CuSnBiTe3 in P21/m | PET-OMAD-S (machine-learned potential) | lowest optical phonon at the zone centre (negative if imaginary): 25.47 cm⁻¹
rhombohedral HfMoNb2O6 in No. 146 | DFT-r2SCAN | density of states within about 0.4 eV of the Fermi level: 0.555 states/eV per atom
rhombohedral F6MnSr (11-20) surface in No. 166, 10.7 Å thick film | DFT-PBEsol | surface energy: 0.18 J/m2
AlB2-type B2Zr in No. 191 | DFT-PBEsol | density of states within about 0.4 eV of the Fermi level: 0.104 states/eV per atom
hexagonal In3Rh2Sc3 (10-10) surface in No. 189, 12.8 Å thick film | DFT-r2SCAN | mean distance to the nearest neighbour: 2.733 Å | distance between the film's outermost nuclei: 11.42 Å | shortest distance between two atoms: 2.544 Å
Ba2LaZrO6 in C2/m | DFT-r2SCAN | density of states within about 0.4 eV of the Fermi level: 0.906 states/eV per atom
tetragonal MnTa2W (110) surface in No. 123, 11.0 Å thick film | vdW-DF-cx (remark: doubtful: it includes the strain energy of another functional's geometry) | surface energy: 3.31 J/m2
V4Cr2Mn3 in P-3m1, (10-11) surface, 12.6 Å film | DFT-PBEsol | density of states within about 0.2 eV of the Fermi level: 0.860 states/eV per atom
LaPtAlSi2 in I4mm, (100) surface, 8.7 Å film | BEEF-vdW (remark: doubtful: it includes the strain energy of another functional's geometry) | surface energy: 1.06 J/m2
tetragonal AgCoHf4 (110) surface in No. 123, 6.7 Å thick film | DFT-PBEsol | work function: 3.88 eV
monoclinic PtSe6Sn2 in No. 12, Cl_Se (next to 1 Pt and 2 Sn), 1/18 substitution | DFT-HSE06 (remark: doubtful: it includes the strain energy of another functional's geometry) | substitution energy: 0.24 eV
orthorhombic CoCrP (010) surface in No. 62, 5.2 Å thick film | DFT-PBEsol | net moment: 0.64 μB/atom
orthorhombic K3NbO2S2 (110) surface in No. 42, 6.9 Å thick film | DFT-PBEsol | calculated band gap: 3.08 eV
RhTeBr in C2/m | HISS+SOC | calculated band gap: 1.82 eV
RbHgBr3 in C2/m | MS0 | calculated smallest direct gap: 2.730 eV
monoclinic Al8Co5Pt in No. 10 | DFT-r2SCAN | volume: 13.1 Å³/atom